Calculated properties

According to r2SCAN, the (20-21) face of GeN2ScTi2 (P63mc) has a surface energy γ of 1.56 J m-2.
According to r2SCAN, the (12-1) surface of Sr10As2S7 (P21/c) (remark: perhaps lowered by a distortion) has a surface energy γ of 0.68 J m-2.
According to r²SCAN+rVV10, the (110) face of La4S3Te3 (Pmc21) has a surface energy γ of 0.77 J m-2.
At the r2SCAN level, the (100) face of AlAs4In3 (P-43m) shows a surface energy γ of 0.80 J m-2.
According to r²SCAN+rVV10, the (1-10) face of BH2O5P (P1) has a surface energy γ of 0.78 J m-2.
According to r2SCAN, the (105) face of Os10Sc5Ta3Zr2 (I4/mmm) has a surface energy γ of 3.01 J m-2.
At the r2SCAN level, the (001) face of BaKO6ScW (P4/nmm) shows a surface energy γ of 0.89 J m-2.
According to r2SCAN, the (113) face of KMg4P3 (Cmcm) has a surface energy γ of 0.70 J m-2.
At the r2SCAN level, the (010) face of Al8CoFe2 (C2/m) shows a surface energy γ of 1.52 J m-2.
According to r2SCAN, the (10-1) face of iron(III) oxide (Fe2O3) (C2/m) has a surface energy γ of 1.09 J m-2. In experiments on Fe2O3 (R-3c), the mean surface energy is 1.35 J/m² (300 K).
According to r2SCAN, the (101) face of Al15IrO40Ti8 (Pm) has a surface energy γ of 1.03 J m-2.
At the r2SCAN level, the (100) face of Ir2Ru5V (Amm2) shows a surface energy γ of 2.78 J m-2.
According to r2SCAN, the (10-1) surface of KLa2CuMo4O16 (P1) (remark: perhaps lowered by a distortion) has a surface energy γ of 0.61 J m-2.
According to r2SCAN, the (212) face of Al4RaRh (P4/nbm) has a surface energy γ of 0.63 J m-2.
According to r2SCAN, the (001) face of As5Nb8Si11 (P4mm) has a surface energy γ of 0.86 J m-2.
According to r2SCAN, the (10-11) face of magnesium sulfide (MgS) (P63/mmc) has a surface energy γ of 0.84 J m-2.
According to r2SCAN, the (001) face of Ge2Hf2NaOV2 (P4/nmm) has a surface energy γ of 0.50 J m-2.
At the r2SCAN level, the (110) face of Ba3S5Sn (P4/ncc) shows a surface energy γ of 0.56 J m-2.
At the r2SCAN level, the (101) face of CaO4Rb2Si (Pca21) (remark: perhaps lowered by a distortion) shows a surface energy γ of 0.57 J m-2.
According to r2SCAN, the (110) face of H3KO4Ti (P213) has a surface energy γ of 0.19 J m-2.
According to r²SCAN+rVV10, the (110) face of CdHgTe2 (I-42d) has a surface energy γ of 0.31 J m-2.
According to r2SCAN, the (311) face of Ge53Pb (F-43m) (remark: may be polar) has a surface energy γ of 1.23 J m-2.
According to r2SCAN, the (11-21) surface of La5CSb3 (P63/mcm) has a surface energy γ of 0.92 J m-2.
At the r2SCAN level, the (010) face of Au15Cu2In2Nb (Pm) shows a surface energy γ of 0.90 J m-2.
According to r2SCAN, the (116) face of Pt2Sc (I41/amd) has a surface energy γ of 1.75 J m-2.
At the r2SCAN level, the (01-11) face of Al2Ge2Th (P-3m1) shows a surface energy γ of 0.71 J m-2.
At the r2SCAN level, the (001) face of B13C3Lu4Mn4 (Pm) shows a surface energy γ of 2.55 J m-2.
According to r2SCAN, the (011) face of BaO48Sr16W8Zn7 (P-1) (remark: perhaps lowered by a distortion) has a surface energy γ of 1.37 J m-2.
At the r2SCAN level, the (102) face of BCo4Ge (Pnma) shows a surface energy γ of 1.89 J m-2.
According to r2SCAN, the (011) face of zinc phosphorus trisulfide (Zn2P2S6) (P-1) has a surface energy γ of 0.13 J m-2.
According to r2SCAN, the (201) face of C4Mo3Ti (Pm) has a surface energy γ of 2.26 J m-2.
According to r2SCAN, the (021) surface of HfZr3O6 (Cmm2) has a surface energy γ of 1.67 J m-2.